Computed values

We ran the spin-polarised Bethe-Salpeter equation (on G0W0's levels from HSE06) on monoclinic nickel niobium oxide NiNb2O6 [C2/c, monoclinic] and found that its energy of the lowest d-d exciton by the Bethe-Salpeter equation is 0.62 eV.